TaNi2(001)/SrS(100) contact by r2SCAN+rVV10 with HSE06 band edges (remark: this method failed a lab check: a barrier's change between two metals on one substrate) => electron barrier 0.48 eV, hole barrier 2.94 eV
GaN channel with an amorphous Ga0.9Si0.1O1.55 dielectric by r2SCAN with hybrid band edges (remark: a learned potential made the glass; this method failed a lab check: barrier for electrons) => electron barrier 0.651 eV
Pd(001) on SnO(001) (litharge structure) by r2SCAN+rVV10 with HSE06 band edges => electron barrier 0.15 eV
CaSi2 on ZnO(0001) by r2SCAN with HSE06 band edges (remark: this method failed its lab check) => electron barrier -1.09 eV, hole barrier 3.59 eV
NiAs/AlSb(001) stack by r2SCAN with HSE06 band edges (remark: this method failed a lab check: a barrier's change between two contacts on one III–V crystal; this method failed a lab check: a barrier's change between two nitrides or other such compounds on Si or Ge) => electron barrier 1.00 eV, hole barrier 0.58 eV
amorphous Er0.8Ba0.2O0.85N0.37 on GaN by r2SCAN with hybrid band edges (remark: a learned potential made the glass; this method failed a lab check: barrier for electrons; 4f levels left out) => electron barrier 0.727 eV
ScPt on Ga2AsP(001) by r2SCAN with HSE06 band edges (remark: this method failed its lab check) => electron barrier 0.79 eV, hole barrier 1.02 eV
MoGe2(100)/MgV2O6(10-1) contact by r2SCAN+rVV10 with HSE06 band edges (remark: this method failed a lab check: a barrier's change between two metals on one substrate) => electron barrier 0.60 eV, hole barrier 3.39 eV
cubic TaN(100)/hexagonal MoS2(0001) contact by r2SCAN+rVV10 with HSE06 band edges (remark: this method failed a lab check: a barrier's change between two metals on one substrate) => electron barrier 0.37 eV, hole barrier 1.08 eV
HfGa3 on β-Ga2O3(001) by r2SCAN with HSE06 band edges (remark: this method failed its lab check) => electron barrier -0.01 eV, hole barrier 4.20 eV
PtZn/β-Ga2O3(010) stack by r2SCAN with HSE06 band edges (remark: this method failed its lab check) => electron barrier 0.46 eV, hole barrier 3.72 eV
Nb2GaC(0001)/KSmS2(0001) contact by r2SCAN+rVV10 with HSE06 band edges (remark: this method failed a lab check: a barrier's change between two metals on one substrate; 4f levels left out) => electron barrier 2.81 eV, hole barrier 0.28 eV